First-principles data

Within transition-state theory on PBEsol with r2SCAN+rVV10's prefactor, a single Mg adatom at a close-packed step on vicinal Pt(100) (remark: the same calculation in r2SCAN+rVV10 missed its lab check on barriers; the prefactor is assumed, and may be tenfold off) is found to have a k<sub>ex</sub>,down per path (T = 25 °C) of 1e-08 s⁻¹, a k<sub>ex</sub>,down per path (T = 100 °C) of 0.00015 s⁻¹, a k<sub>ex</sub>,down per path (T = 250 °C) of 8.4 s⁻¹ and a k<sub>ex</sub>,down per path (T = 400 °C) of 3600 s⁻¹.
Within HSE06, the vacancy-scandium pair (Va<sub>O</sub>–Sc<sub>Hf</sub>) in monoclinic hafnium dioxide (charge 0, spin 1/2, on the O site with 3 Hf at a mean 2.08 Å, about C1 symmetry, nucleus: O with 3 Hf at 2.04 to 2.16 Å, 3.73 Å from the atom with the most spin) is found to have a ¹⁷O A<sub>iso</sub> of -7.91 MHz, an axial component of the ¹⁷O hyperfine tensor, (A∥ − A<sub>iso</sub>)/2 of -1.41 MHz, a nuclear quadrupole coupling constant of ¹⁷O of 1.13 MHz, a quadrupole asymmetry parameter of 0.62, a spin-up minus spin-down electron count in the atom's Voronoi cell of 0.035 electrons and a N<sub>s</sub>↑ − N<sub>s</sub>↓ in the atom's PAW sphere of 0.001 electrons.
Within HSE06, Tc on Al's site in wurtzite AlN (P63mc) (net spin 4 μB at charge 0 and 5 μB at charge -1, in a metastable form at charge 0) (remark: from an extrapolated curve; such barriers missed their lab check, and real ones can be far lower) is found to have a classical activation energy for hole capture at charge -1, from the CC diagram of 2.16 eV.
Within r2SCAN-D4//ωB97X-D3(BJ), the vapor-phase ligand metathesis of WH(O)2Cl with AlH3 giving WH2(O)2 and AlH2Cl (remark: not checked against measurements) is found to have an enthalpy change at 298 K from the separated reactants to the singlet activated complex of step 2 of 2 of -121.4 kJ mol⁻¹.
the polar Pca2₁ phase of ZrO<sub>2</sub> with 3.12 cat.% Ca and 3.12 cat.% W (σ = 0, Zr<sub>30</sub>CaWO<sub>64</sub> SQS (one configuration), monodomain, direction 1 = longest axis, direction 3 = +P defined from the fluorite structure) was studied in LDA (remark: not checked against measurements), where its stiffness matrix element C11 equals 383 GPa, its stiffness matrix element C22 equals 381 GPa, its stiffness matrix element C33 equals 360 GPa, its stiffness matrix element C23 equals 129 GPa, its stiffness matrix element C13 equals 122 GPa and its stiffness matrix element C12 equals 157 GPa.
The etch step CH3F(g) → CH3 (on 1 O) + F (on 2 Ga), with the surface's Ga-O parted (CH3F breaking its C-F bond) on bare β-Ga2O3(010) (1.37 nm² cell) was studied in r2SCAN+rVV10 (remark: the surface is metastable, as it has a lower form), where its computed energy gap E<sub>g</sub> of the thin slab with its surface states prior to the reaction equals 1.87 eV, its computed gap between the highest occupied and lowest unoccupied levels of the thin slab at the TS, including surface states equals 0.69 eV and its computed band gap of the thin slab with adsorbed products, including surface states equals 1.87 eV.
Within DD-PBE0 on HSE06 geometries, the sulfur-platinum pair (S<sub>Si</sub>–Pt<sub>Si</sub>) in diamond cubic elemental silicon (charge -1, spin 1/2, about Cs symmetry, nucleus: S with 2 Si at 2.20 Å and 1 Pt at 2.40 Å, part of the defect, 2.4 Å from the atom with the most spin) (remark: this charge is never the stable one) is found to have an e²Qq/h of ³³S of 19.4 MHz and a spin-up minus spin-down electron count in the atom's Voronoi cell of 0.021 electrons.
Within HSE06, oxygen interstitial close to the amorphous HfO<sub>2</sub>/amorphous Al<sub>2</sub>O<sub>3</sub> interface (1.5 Å from interface 1 in a-Al<sub>2</sub>O<sub>3</sub>, bonded to 2 O for q = +2 and to 2 Al + 1 Hf for q = -2) (remark: one site in one model; this method missed its lab check) is found to have a one third of the trace of the 17O hyperfine tensor A, atom with the most spin, charge state -1 of -58.1 MHz.